DFT results

An O atom (bonded to 3 In and 1 Zn; 3.18 Å from the defect) at an O vacancy (charge +2; the missing O was bonded to 1 In, 1 Ga and 2 Zn; nearest metals In at 2.2 Å, Zn at 2.6 Å, Zn at 2.8 Å, Ga at 2.9 Å and Zn at 3.0 Å) in amorphous oxide with a metal composition of In:Ga:Zn = 5:1:6 was studied in r²SCAN (remark: not checked against measurements; a learned potential made the glass; the structure isn't a minimum in HSE06; without the cell's charged background, about 0.2 eV higher per unit of positive charge; with the core hole its sign may differ), where its O 1s binding energy shift without final-state effects, relative to the O average in the defect-free film equals 0.35 eV and its initial-state O 1s core-level binding energy shift relative to the same atom in the defect-free structure equals 0.22 eV.